DFT results

[r2SCAN meta-GGA] O diffusion along the coincidence interface of Mo(110) with Ti-terminated TiN(111), near-coincidence 14:13 cell, rotated through 0.8°, TiN layer under 0.2% and -2.7% in-plane strain (remark: this method missed its lab check; an idealized interface): oxygen interstitial migration energy in the [-111] direction = 1.74 eV, oxygen interstitial migration energy in the [1-12] direction = 1.74 eV
[GGA-PBEsol] O diffusion along the Σ3 (111)[1-10] symmetric tilt grain boundary in fcc Rh (remark: the same calculation in r2SCAN missed its lab check): oxygen interstitial migration energy in the [1-10] direction = 1.38 eV, oxygen interstitial migration energy in the [11-2] direction = 1.38 eV